According to DFT (PBEsol), polar orthorhombic (Pca21) HfO2 with Sr on 3.12% of the cation sites and compensating vacancies on 1.56% of the O sites ((001) film at -3% biaxial strain, one quasi-random Hf31SrO63 cell, uniform polarization reversal with the polar and spacer layers swapping roles) (remark: the same calculation in r2SCAN+rVV10 missed its lab check; real films switch at far lower fields) has a forward intrinsic coercive field (maximum-slope estimate from the switching path) of 15.3 MV/cm and an E$_{c}$ (intrinsic, max. path slope, backward) of 14.2 MV/cm. According to ωB97X-D3(BJ), gaseous SiMe2(OH) (name: hydroxodimethylsilicon) has a minimum center–ligand bond length r(Si–C) of 1.871 Å, a maximum Si–C distance (central atom to ligand) of 1.882 Å, a distance between Si and O of 1.666 Å, a carbon–silicon–carbon angle of 111 °, a minimum C-Si-O angle of 105 ° and a maximum bond angle θ(C-Si-O) of 111 °. According to r2SCAN meta-GGA, Si3Ge (P-4m2) with Ga on 2.08% of the Si sites (7.5×10²⁰ cm⁻³) (ordered alloy, periodic array of neutral dopants, site beside 2 Si and 2 Ge, at the undoped r2SCAN lattice, site symmetry mm2, no spin-orbit coupling) (remark: not checked against measurements; another form is close in energy, and other methods may prefer it) has a root-mean-square matrix element for hole scattering by dopants, multiplied by the cell volume, at wavevector transfer 0.57 Å⁻¹ and 0.32 eV from the band edge of 80 eV Å³. At the DD-r²SCAN level, Sn on Ga's site next to a vacancy of Ga in wurtzite GaN (P63mc) (net spin 3 μB at charge +1 and 2 μB at charge 0) (remark: the spin is unsure; such values missed their lab check) shows a vertical luminescence energy for conduction-band electron capture, initial defect charge +1 of 1.87 eV, a Franck-Condon photoionization energy for electron release from charge 0 of 3.14 eV, a vertical emission energy for radiative hole capture at charge state 0 of 0.55 eV and a vertical photoionization energy for hole emission from charge state +1 of 1.82 eV. According to r2SCAN meta-GGA, a Zn atom (bonded to 3 O and 1 H; to 5 O without the defect; 1.77 Å from the defect) at an O vacancy holding one H (charge -1; as H on metal; the missing O was bonded to 1 In, 1 Ga and 2 Zn; nearest metals Zn at 1.9 Å, Zn at 2.1 Å, In at 2.7 Å, Ga at 2.7 Å and Zn at 3.1 Å) in amorphous InGaZnO4 (remark: such values missed their lab check; a learned potential made the glass; metals trap two of the electrons, and in HSE06 such forms are almost never as stable as charge +1) has a zinc-67 quadrupolar coupling C_Q of -30.8 MHz and an electric-field-gradient (EFG) asymmetry η of 0.37. According to RPBE//r²SCAN+rVV10, the ligand transfer F* + SiCl2(CH3)2 → Cl* + SiFCl(CH3)2, which hands Cl to a top Al atom (originally bonded to 5 F) on five-coordinate site of α-AlF$_{3}$(01$\bar{1}$2) (surface area of 1.92 nm² per cell) (remark: r2SCAN+rVV10 missed its lab check on barriers) has an activation energy from the adsorbed state of 0.54 eV, a transition state energy with respect to the separated reactants of 0.64 eV and an E$_{TS}$ − E$_{products}$(ads) of 0.20 eV. According to DFT (PBEsol), anatase TiO2 with 1 Ga for Ti and 1 Sb for Ti in 8 formula units (lowest arrangement found, stress-free, space group P-42m, the ideal anatase cell's axes a ≤ b, single domain at 0 K and fixed strain) (remark: the same calculation in r2SCAN+rVV10 missed its lab check) has a mean static relative permittivity of 35.8, an ε$_{a}$(0) of 43.6, a zero-frequency dielectric constant for E ∥ b of 43.6 and a static dielectric tensor component ε$_{cc}$ of 20.0. At the optB88-vdW//rev-vdW-DF2 level, the bond-breaking step that turns adsorbed SiH$_{2}$Cl into adsorbed SiHCl plus hydrogen adatom on Co/Si-terminated CoSi$_{2}$(110) (remark: not checked against measurements) shows a reaction energy at infinite separation of the adsorbed species of 0.07 eV. According to DFT (PBEsol), the band of the umbrella of CH3 bonded to C (mixed with the wag of CH2 bonded to C and N; one mode per cell) at the reacting site after the step Si-H* + Hf(NEtMe)4 → Si-NEtMe* + HfH(NEtMe)3 on 2×1-reconstructed (100) face of silicon with one hydrogen atom chemisorbed on every dimer atom (in-plane cell area of 1.2 nm²) (remark: not checked against measurements; the product may have lower forms) has an IR intensity per cell with the field normal to the surface of 13 km/mol. According to DFT (PBEsol), wurtzite AlN with Ca on 8.33% of the cation sites and Hf on 8.33% of the cation sites ((0001) film at +1% biaxial strain, one quasi-random Al40Ca4Hf4N48 cell, single domain) (remark: not checked against measurements) has an e33 of 2.10 C m⁻², an e31 of -0.64 C m⁻², an e15 of -0.29 C m⁻² and an e$_{31}$,f of -1.63 C m⁻². At the RPBE level, W substituting for Ru at the Σ5 (310)[001] symmetric tilt grain boundary in CsCl-type RuAl (1.18 solute atoms per nm²) (remark: not checked against measurements) shows a segregation energy from the same sort of site in bulk RuAl (negative if bound) at the most stable site of -1.17 eV. According to r2SCAN meta-GGA, a tellurium substitutional on oxygen (TeO) in quartz (O$_{2}$Si) (P3$_{2}$21, trigonal) (net magnetization 2 μB (q = +2), 1 μB (q = +1), metastable geometry for q = +1) (remark: from an extrapolated curve; such values missed their lab check) has an E(q = +2, R$_{eq}$ of q = +1) − E(q = +2, R$_{eq}$ of q = +2) of 2.12 eV. According to harmonic transition-state theory on RPBE//rev-vdW-DF2, the reaction Mo(N(CH3)2)4* → Mo(N(CH3)2)3* + N(CH3)2* on Si-terminated Mo3Si(110) (remark: an adsorbed state has a lower form, perhaps behind a barrier; no saddle was found on the path) has a 200 °C forward rate constant, log10(k/s⁻¹) of 7.7, a 300 °C forward rate constant, log10(k/s⁻¹) of 8.7 and a 400 °C forward rate constant, log10(k/s⁻¹) of 9.5. According to a collision-limit estimate on r²SCAN-D4//PBE0-D3(BJ), the gas-phase reaction LaCp2(OtBu) → LaCp2 + OtBu (remark: not checked against measurements) has an upper-limit estimate of log10(k$_{∞}$ / s⁻¹) at T = 200 °C of -32.6, an upper-limit estimate of log10(k$_{∞}$ / s⁻¹) at T = 300 °C of -23.8 and an upper-limit estimate of log10(k$_{∞}$ / s⁻¹) at T = 400 °C of -17.6. At the harmonic transition-state theory on optB88-vdW//rev-vdW-DF2 level, loss of one Br atom from adsorbed SiH$_{2}$Br$_{2}$ to the surface, forming SiH$_{2}$Br* and Br*, on Si-terminated NbSi$_{2}$(10$\bar{1}$2) (remark: the same calculation in rev-vdW-DF2 missed its lab check on barriers; it probably has a faster way to split) shows a 200 °C forward rate constant, log10(k/s⁻¹) of 10.8, a 300 °C forward rate constant, log10(k/s⁻¹) of 11.1, a 400 °C forward rate constant, log10(k/s⁻¹) of 11.3, a log10 of the site-normalized backward rate constant in s⁻¹ at unit coverages, 300 °C of 4.5 and a log10 of the probability of reaction per surface impingement from the gas at 300 °C of 0.0. At the PBE0-D3(BJ)/SMD//B3LYP-D4 level, Ge–Si bond cleavage in GeHF$_{2}$-SiH$_{3}$ (a cluster model of SiGe) by OH⁻ in aqueous solution (associative pathway, 3 additional explicit waters, etchant concentration 1 mol/L) (remark: this method missed its lab check; in ωB97M-V/SMD it lies below a neighboring minimum, so is no barrier from that side) shows a free energy of the H-transfer transition state TS3 relative to the isolated reactants at 25 °C of 75.4 kJ mol⁻¹. According to B3LYP-D4/C-PCM, B(OH)$_{2}$-OH(aq) (initial state, bond at the dash not yet attacked) has a B–O(leaving group) distance of 1.371 Å. According to r2SCAN meta-GGA, S at the Cu(111)/N-terminated wurtzite AlN(000$\bar{1}$) coincidence interface (most open Cu site, solute density 1/0.72 nm⁻², coincidence cell 13:9, twist 13.9°, ε(AlN) = -2.2%, -2.2%) (remark: not checked against measurements; an idealized interface, with no sites tried inside the AlN) has an E$_{seg}$ relative to a substitutional site in bulk Cu (negative if bound) of -0.47 eV. According to optB88-vdW//rev-vdW-DF2, the Zn(C$_{2}$H$_{5}$)(CF3COCHCOCF3) adsorbate on the (0001) facet of Ru (hfac: hexafluoroacetylacetonate) (remark: the same calculation in rev-vdW-DF2 missed its lab check on binding energies) has an adsorption free energy in the harmonic approximation at 200 °C and 10 Pa of -1.47 eV, an adsorption free energy in the harmonic approximation at 300 °C and 10 Pa of -1.15 eV and an adsorption free energy in the harmonic approximation at 400 °C and 10 Pa of -0.83 eV. According to HSE06 on r²SCAN+rVV10 geometries, a rutile-based superlattice of TiO$_{2}$ and SiO$_{2}$ layered parallel to the (110) plane (3 and 1 cation planes in turn, stress-free, space group Pmma) (remark: not checked against measurements; functionals give different space groups) has a calculated band gap of 2.90 eV. At the r²SCAN+rVV10//rev-vdW-DF2 level, MeCp adsorbed on Al/Sc-terminated Al3Sc(111) (remark: the same calculation in rev-vdW-DF2 missed its lab check) shows an energy of formation from CH$_{4}$(g) and H$_{2}$(g) of 5.69 eV. At the HSE06 hybrid DFT level, a Si dangling bond (back-bonded to two Ge and one Si) near the HfO$_{2}$/SiO$_{2}$/Si$_{0.75}$Ge$_{0.25}$(001) interface with Si$_{0.75}$Ge$_{0.25}$ strained to Si (0.6 Å into the Si0.75Ge0.25 from interface 4, the lower (001) face of Si0.75Ge0.25 against SiO2, total charge 0, reaction: Si-H + HF → Si-F + H2) (remark: one path at one site in one model; not checked against measurements) shows an energy of the reaction's starting structure, taking the isolated uncharged passivated site plus HF in vacuum as zero of 0.03 eV, a transition-state energy E$_{TS}$ referenced to the isolated neutral passivated dangling bond and HF(g) of 1.76 eV and an asymptotic reaction energy (separated reactants to separated products) of -0.62 eV. At the HSE06 hybrid DFT level, O interstitial in amorphous In-Ga-Zn-O (In:Ga:Zn = 1:4:1) (at a site where it rests at charge 0 as a peroxide ion, with O bonded to Ga at 2.06 Å, In at 2.26 Å, Zn at 2.29 Å, and O bonded to Ga at 1.97 Å, In at 2.17 Å) (remark: a learned potential made the glass; not checked against measurements, and a related check on crystals missed; one site in one model) shows an ε(2-/0) − E$_{v}$ of 2.07 eV. According to transition-state theory on r²SCAN+rVV10, the reaction MoCl5 → MoCl4* + Cl* at a full inhibitor layer of benzaldehyde (bound by benzaldehyde → C7H5O* + ½ H2; 2.0 per nm²) on clean tungsten (110) surface (A = 1.48 nm², P = 10 Pa) (remark: not checked against measurements; an unconfirmed saddle; other bonds change too; the inhibitors move aside, over an unknown barrier; the product can fall back, so it assumes a further step that takes 1 s; with estimated vibrations) has a log10 of the net turnover frequency in s⁻¹ at 250 °C, neglecting competing reactions of -11.8, a log10 of the net turnover frequency in s⁻¹ at 400 °C, neglecting competing reactions of -9.0 and a log10 of the net turnover frequency in s⁻¹ at 550 °C, neglecting competing reactions of -7.8. At the LAK on r²SCAN geometries level, SiGe (space group F-43m) doped with Ga to 1.5×10²¹ cm⁻³ (6.25% substitution of Ge) (ordered alloy, neutral dopants in a periodic supercell, undoped r2SCAN lattice parameters, without SOC) (remark: not checked against measurements) shows a doping-induced valence band edge shift (aligned at the host cores) of 0.187 eV, a spectral weight retained by the valence band edge of 96 %, a fraction of the valence band edge state on gallium of 6.1 %, a CBM energy of the doped crystal relative to the pristine CBM, after alignment at the host cores of 0.111 eV, a band-unfolding weight of the CBM state of 99 % and a Ga character at the bottom of the conduction band of 2.3 %. According to r²SCAN+rVV10//rev-vdW-DF2, *CH$_{2}$C + *O → *CHC + *OH on Mo(110) (remark: not checked against measurements) has a reaction energy at infinite separation of the adsorbed species of 0.12 eV. At the ωB97M-V//ωB97X-D3(BJ) level, gaseous c-Si6H12 (name: cyclohexasilane) shows a Si 3p character of the added electron's orbital in the geometry-optimised anion of 52 %, a Si 3s character of the added electron's orbital in the geometry-optimised anion of 25 %, a H 1s character of the added electron's orbital in the geometry-optimised anion of 16 %, a share of the attached electron's orbital in the relaxed anion not accounted for by the isolated atoms' occupied shells of 7 % and a r.m.s. radius of the attached electron's orbital in the geometry-optimised anion of 2.8 Å. According to ωB97M(2)//PBE0-D3(BJ), the gas-phase reaction Y(NEt2)3 → YH(NEt2)2 + EtN=CHMe (remark: not checked against measurements; the saddle lies below the separated products) has an enthalpy of activation at 298 K (one step) of 93.5 kJ mol⁻¹. According to rev-vdW-DF2//r²SCAN+rVV10, SiH2(NEt2)2 adsorbed on bare Si0.5Ge0.5(100), with buckled dimers (p(2×2)) (adsorbed without dissociation, 0.41/nm²) (remark: the same calculation in r2SCAN+rVV10 missed its lab check; one random arrangement of the alloy) has an adsorption energy, defined as E(adsorbate/surface) − E(surface) − E(free adsorbate) of -1.52 eV. At the dielectric-dependent range-separated hybrid r²SCAN level, substitutional defect Cl_Se in an unsupported 2H-WSe$_{2}$ sheet one monolayer thick shows a lowest-energy charge state for a mid-gap Fermi level of 1 e, a highest stable charge state of 1 e and a smallest stable q (signed) of -1 e. At the HISS level, the iridium interstitial (Ir$_{i}$) in beta-N$_{4}$Si$_{3}$ (total magnetization (μB): 0 for q = -1, 1 for q = -2) (remark: one charge is never the lowest (negative U); from an extrapolated curve; such barriers missed their lab check, and real ones can be far lower) shows a Marcus barrier for conduction-band electron capture by the -1 charge state of 0.09 eV and a Marcus barrier height for hole trapping at the defect with charge -2 of 2.46 eV. According to LC-ωPBE-D3(BJ)/SMD//B3LYP-D4 with no outer waters, the aqueous conversion of [Co(C3H2O4)(H2O)4]⁺ (octahedral, singlet, ligand bound by 2 carboxyl O) to [Co(C3H3O4)(OH)(H2O)4]⁺ (octahedral, quintet, ligand bound by 1 carboxyl O, protonated at carboxyl O) (balanced by liquid water; ligand, in any protonation state: malonate) (remark: not checked against measurements) has a standard Gibbs energy change at 25 °C of 50.9 kJ mol⁻¹.